Calculated properties

Formula	Space group	Functional	Density ρ [g/cm3]	ΔE vs. competing phases [meV per atom]	Cohesive energy (E_coh) [eV atom⁻¹]
Cs2CaTa2O7	Fmm2	r2SCAN	6.70	26	6.19